First-principles data

C-type scandia, nitrogen–vacancy complex (N(O)–V(O)), charge +1, C1 symmetry, local vibrational mode: the only one, mainly a stretch of Sc-N | RPBE at r2SCAN's lattice (remark: its lab check passed, but had no case like this) | harmonic wavenumber 752 cm-1
bare silicon (001) surface with a 2×1 reconstruction, band of the Si-B stretch of BH2 bonded to Si (one mode per cell) at the reacting site after the step BH3(g) → BH2* + H* (at the two atoms of one dimer (bare Si and bare Si)), 2.4 nm² cell | rev-vdW-DF2 (remark: the product may have lower forms) | harmonic wavenumber 680 cm-1
wurtzite GaN (P63mc), Si on Ga's site next to a vacancy of Ga, charge 0, C1 symmetry, local vibrational mode: the 2nd highest of 7, mostly of atoms other than the defect's Si | DFT (r2SCAN) (remark: the ground state's spin is unsure; may lie within the host's longitudinal optical band) | harmonic wavenumber 762 cm-1 | harmonic wavenumber (³⁰Si in place of ²⁸Si at the defect's Si) 760 cm-1 | harmonic wavenumber (¹⁵N in place of ¹⁴N at an N 1.80 Å from the defect's Si) 756 cm-1
α-cristobalite SiO2(101) with a single-silanol density of 4.9 nm⁻², gain peak (mostly the O-H stretch of OH bonded to Si) in the infrared difference spectrum (after less before, reacting groups only, field normal to the surface, 20 cm-1 line width) of the step Al-O-H* + HfCl4 → Al-O-HfCl3* + HCl (earlier: AlMe3 monomer binds at O-H and loses Me as CH4, then H2O replaces the grafted group's Me with OH, releasing CH4 (twice)), 1.6 nm² cell | r2SCAN+rVV10 (remark: such values missed their lab check in r2SCAN+rVV10; the product may have lower forms) | harmonic wavenumber 3818 cm-1
clean Ru(0001), band of the rock of CH3 bonded to Si (mixed with the rock of CH3 bonded to Ru and Si; the lower in wavenumber of 2 such; one mode per cell) at the reacting site before the step SiMe3* → SiMe2* + Me* (earlier: SiMe3(NMe2) dissociates at its bond to NMe2), 1.0 nm² cell | rev-vdW-DF2 (remark: such values missed their lab check in r2SCAN+rVV10) | harmonic wavenumber 695 cm-1
zinc-blende ZnS(110), with one H2S for each top Zn, a third of them split into SH and H, band of the S-H stretch of weakly hydrogen-bonded SH bonded to Si and Zn (one mode per cell) at the reacting site after the step S-H* + SiMe3(NMe2) → S-SiMe3* + HNMe2, 1.2 nm² cell | r2SCAN+rVV10 (remark: the product may have lower forms) | harmonic wavenumber 2604 cm-1 | harmonic wavenumber with D in place of H 1870 cm-1
bare Mo(110), band of the C-H stretch of CH bonded to two C and Co (the higher in wavenumber of 2 such; 3 modes per cell) at the reacting site after the step CoCp(CO)2 → Co(C5H5)(CO)* + CO*, 1.1 nm² cell | rev-vdW-DF2 (remark: such values missed their lab check in r2SCAN+rVV10; the product may have lower forms) | harmonic wavenumber (intensity-weighted mean) 3149 cm-1
cubic indium(III) oxide, sulfur-on-oxygen substitution (S(O)), charge +2, C1 symmetry, local vibrational mode: the only one, mainly a stretch of O-S | PBEsol at r2SCAN's lattice (remark: its lab check passed, but had no case like this) | harmonic wavenumber 734 cm-1
AlN(10-10) surface with each top-layer Al capped by one NH2 and each top-layer N by one H, band of the N-H stretch of NH bonded to three Al (one mode per cell) at the reacting site before the step N-H* + N-Hf(NH2)3* → (N)2Hf(NH2)2* + NH3 (earlier: HfCl4 binds at N-H and loses Cl as HCl, then NH3 replaces the grafted group's Cl with NH2, releasing HCl (three times)), 0.9 nm² cell | DFT (PBEsol) (remark: another conformer than in r2SCAN+rVV10) | harmonic wavenumber 3356 cm-1
fully passivated Ge(100)-2×1 with one OH on each dimer atom along one side of the row and one H on each along the other, band of the Ge-O stretch of OH bonded to Ge (2 modes per cell) at the reacting site after the step O-H* + HfCl4 → O-HfCl3* + HCl, 1.3 nm² cell | r2SCAN+rVV10 (remark: the product may have lower forms) | harmonic wavenumber (intensity-weighted mean) 669 cm-1 | harmonic wavenumber with D in place of H 653 cm-1
bare (-111) surface of monoclinic HfO2, band of the Mo-Cl stretch of Cl bonded to Mo (one mode per cell) at the reacting site after the step MoCl5 → MoCl4* + Cl*, 1.3 nm² cell | r2SCAN+rVV10 (remark: such values missed their lab check in r2SCAN+rVV10; the product may have lower forms) | harmonic wavenumber 423 cm-1
amorphous InGaZnO4 with 6.9 OH per nm², band of the bend of OH bonded to Al and Zn (mixed with the bend of OH bonded to two Zn; the higher in wavenumber of 2 such; one mode per cell) at the reacting site after the step O-AlCl2* + H2O → O-AlCl(OH)* + HCl (earlier: AlCl3 monomer binds at O-H and loses Cl as HCl), 1.2 nm² cell | rev-vdW-DF2 (remark: such values missed their lab check in r2SCAN+rVV10; one small patch, and a learned potential made the glass; the product may have lower forms) | harmonic wavenumber 740 cm-1
ordered Hf0.5Zr0.5O2 (Pc), hydrogen–hydrogen complex (H(i)–H(i)), polar orthorhombic phase, Hf and Zr in alternate (001) planes, charge -2, C1 symmetry, local vibrational mode: the highest of 6 | PBEsol at r2SCAN's lattice | harmonic wavenumber (96-site cell, one k-point) 1628 cm-1
cubic indium(III) phosphide (F-43m), boron–hydrogen complex (B(In)–H(i)), charge +1, C3v symmetry, local vibrational mode: the highest of 10, mainly a stretch of P-H | HSE06 at r2SCAN's lattice | harmonic wavenumber (64-site cell, one k-point) 2385 cm-1
wurtzite zinc(II) oxide (P6_3mc), copper–silicon complex (Cu(Zn)–Si(Zn)), charge +1, C1 symmetry, local vibrational mode: the highest of 6, mainly a stretch of O-Si | DFT (r2SCAN) (remark: its lab check passed, but had no case like this) | harmonic wavenumber 904 cm-1 | harmonic wavenumber (³⁰Si in place of ²⁸Si at the defect's Si) 892 cm-1 | harmonic wavenumber (¹⁸O in place of ¹⁶O at an O 1.63 Å from the defect's Si) 877 cm-1
CuAu-I ordered InGaAs2 (P-4m2), Si on Ga's site next to a vacancy of In, In and Ga in alternate (001) planes (the real alloy is mostly random), charge 0, C1 symmetry, local vibrational mode: the 2nd highest of 3 | RPBE at r2SCAN's lattice | harmonic wavenumber (64-site cell, one k-point) 340 cm-1
monoclinic zirconium dioxide (P2_1/c), gallium–nitrogen complex (Ga(Zr)–N(O)), charge +4, at a 3-fold site of O, C1 symmetry, local vibrational mode: the 3rd highest of 3 | RPBE at r2SCAN's lattice (remark: its lab check passed, but had no case like this; the structure may be metastable in r2SCAN; may lie within the host's longitudinal optical band) | harmonic wavenumber 807 cm-1
bare Ir(111), band of the rock of CH3 bonded to N (the 2nd highest in wavenumber of 3 such; one mode per cell) at the reacting site before the step NMe2* + H* → HNMe2 (earlier: HNMe2 dissociates at a bond to H), 1.0 nm² cell | r2SCAN+rVV10 (remark: such values missed their lab check in r2SCAN+rVV10) | harmonic wavenumber 1127 cm-1 | harmonic wavenumber with D in place of H 925 cm-1
2H-MoS2 (P63/mmc), C on S's site next to Ti on Mo's site, 2H polytype, at the measured lattice, charge 0, Cs symmetry, local vibrational mode: the highest of 3 | DFT (PBEsol) | harmonic wavenumber 651 cm-1
hexagonal lanthana (P-3m1), nitrogen-on-oxygen substitution (N(O)), charge +4, at a 4-fold site of O, C1 but nearly Cs symmetry, local vibrational mode: the highest of 3 | RPBE at r2SCAN's lattice (remark: its lab check passed, but had no case like this) | harmonic wavenumber 1037 cm-1
4H-silicon carbide (P6_3mc), magnesium-on-silicon substitution (Mg(Si)), 4H polytype, charge 0, C3v symmetry, local vibrational mode: the 3rd highest of 3, mostly of atoms other than the defect's Mg, degenerate, in a phonon gap | PBEsol at r2SCAN's lattice (remark: its lab check passed, but had no case like this) | harmonic wavenumber (96-site cell, one k-point) 640 cm-1
O/W(110) (2×1), 0.5 ML in threefold hollow sites, band of the C-H stretch of CH3 bonded to N (mixed with the symmetric C-H stretch of CH3 bonded to Si; the higher in wavenumber of 2 such; one mode per cell) at the reacting site after the step SiMe3(NMe2) → SiMe3* + NMe2*, 1.1 nm² cell | r2SCAN+rVV10 (remark: such values missed their lab check in r2SCAN+rVV10; the product may have lower forms) | harmonic wavenumber 2999 cm-1 | anharmonic wavenumber (Morse estimate) 2845 cm-1 | harmonic wavenumber with D in place of H 2187 cm-1
hydroxylated α-Al2O3(1-102) slab bearing 4.1 terminal and 4.1 bridged OH per square nanometer of surface, band of the umbrella of CH3 bonded to Si (3 modes per cell) at the reacting site after the step O-H* + SiMe3(NMe2) → O-SiMe3* + HNMe2, 1.2 nm² cell | DFT (PBEsol) (remark: such values missed their lab check in r2SCAN+rVV10; the product may have lower forms) | harmonic wavenumber (intensity-weighted mean) 1200 cm-1
cuprite copper(I) oxide, vacancy–hydrogen complex (V(O)–H(i)), charge -1, C2v symmetry, local vibrational mode: the 2nd highest of 2 | RPBE at r2SCAN's lattice | harmonic wavenumber (72-site cell, one k-point) 1038 cm-1
β-Si3N4(0001) with surface densities of 6.0 nm⁻² for NH2 and 6.0 nm⁻² for NH, band of the antisymmetric C-H stretch of CH3 bonded to C (2 modes per cell) at the reacting site after the step N-Hf(NH2)(NEtMe)2* + NH3 → N-Hf(NH2)2(NEtMe)* + HNEtMe (earlier: Hf(NEtMe)4 binds at N-H and loses NEtMe as HNEtMe, then NH3 replaces the grafted group's NEtMe with NH2, releasing HNEtMe), 1.5 nm² cell | DFT (PBEsol) (remark: such values missed their lab check in r2SCAN+rVV10; the product may have lower forms) | harmonic wavenumber (intensity-weighted mean) 3021 cm-1